Calculations on the (001) face of scrutinyite-type stannic oxide (7.9-Å-thick slab) with SevenNet-0 (machine-learned potential) yield a surface energy of 1.33 J/m2.

With DFT-PBEsol, we obtain for the (100) face of tin antimonide (SnSb) [I-4m2, tetragonal] (14.9-Å-thick slab) a work function of 4.26 eV.

With DFT-PBE, we obtain for the (010) face of GePd2Si [Pmc2_1, orthorhombic] (18.8-Å-thick slab) a mean distance to the nearest neighbour of 2.471 Å, a distance between the film's outermost nuclei of 17.68 Å and a shortest distance between two atoms of 2.373 Å.

Calculations on the (100) face of As3Ga5P2 [Imm2, orthorhombic] (5.9-Å-thick slab) with HSE06@PBE yield an ionization energy of 5.57 eV.

Calculations on Al6As5P [Cm, monoclinic] with DFT-PBE yield a volume of 23.1 Å³/atom.

With DFT-PBE, we obtain for a neutral La vacancy in lanthanum diantimonide (LaSb2) [Cmce, orthorhombic] (24 atoms/cell) (remark: doubtful) a density of states within about 0.4 eV of the Fermi level of 0.497 states/eV per atom.

Calculations on a Ti substitutional on Ga (site 3 of 6) in AsGa3Sb2 [Pm, monoclinic] (1 of 12 replaced) with MACE-MPA-0 (machine-learned potential) yield a substitution energy of 1.18 eV.

With MACE-MPA-0 (machine-learned potential), we obtain for AlGaIn2O6 [R3, rhombohedral] a volume of 11.0 Å³/atom.

Calculations on a neutral Sn antisite on the Cu site (site 1 of 3) in Au4Cu3PdSn4 [C2/m, monoclinic] (36 atoms/cell) with DFT (LDA) yield a density of states within about 0.4 eV of the Fermi level of 0.316 states/eV per atom.

Calculations on an As substitutional on Be in B2 BeCo (1 of 16 replaced) with SevenNet-0 (machine-learned potential) yield a substitution energy of -0.38 eV.

With DFT-r2SCAN, we obtain for the (11-20) face of AlN4Y3 [R-3m, rhombohedral] (6.7-Å-thick slab) an electron affinity of 1.71 eV.

With DFT-PBE, we obtain for a neutral Pt vacancy in NiAs-type PtSb (32 atoms/cell) a density of states within about 0.4 eV of the Fermi level of 0.472 states/eV per atom.

Calculations on the (100) face of Al2CoCu [Pmn2_1, orthorhombic] (6.2-Å-thick slab) with DFT-PBEsol yield a surface energy of 1.66 J/m2.

Calculations on a neutral native Ta interstitial in NbPdS6Ta [Cm, monoclinic] (27 atoms/cell) with DFT-PBE yield a density of states within about 0.4 eV of the Fermi level of 0.299 states/eV per atom.

With DFT-PBE, we obtain for an isolated sheet of Al2H2OS3 (remark: doubtful) an electron affinity of 2.93 eV.

With DFT-r2SCAN, we obtain for Cl substituting for O (2-fold site) in PbTiO3 [Cmm2] (under -2.4% of biaxial strain in the (110) plane, 1 in 24) (remark: doubtful) a net spin moment of the cell of 0.111 μB and a largest spin moment on one atom of 0.013 μB.